First-principles data

1. PtGa [P213], (001) surface, 5.0 Å film: r2SCAN electron work function 4.86 eV
2. Hf2SSe2Te [P3m1, #156], neutral antisite tellurium on the sulfur sublattice, (0001) biaxial strain ε = +1.2% (indexed on the ordered crystal's axes), 24 atoms per cell, elemental reference states: PET-OMat-S (machine-learned potential) (remark: doubtful: it includes the strain energy of another functional's geometry) defect formation enthalpy ΔHf 1.36 eV
3. PbSiC2 [R3m, #160]: PBEsol average volume per atom 14.0 Å³/atom
4. Mg3Zn2O5 [I4/mmm], (110) surface, 8.6 Å film: PBE+D3+U (remark: doubtful: it includes the strain energy of another functional's geometry) surface formation energy 1.25 J/m2
5. Zn5S3Se2 [R3m]: PBEsol formation energy -0.75 eV atom⁻¹
6. t-Te: PBEsol (remark: doubtful) mean nearest-neighbour (NN) spacing 2.903 Å, min. internuclear distance 2.903 Å
7. brucite MgH2O2 [P-3m1], sheet, 3 layers: LDA (remark: doubtful) hole conductivity effective mass (directional harmonic mean) 1.032 m0
8. stannite-type Cu2ZnGeS4, neutral germanium monovacancy, simulation box of 32 atoms: PBEsol average outward relaxation of the first-neighbor shell around the defect -0.143 Å, largest host-atom relaxation distance 0.191 Å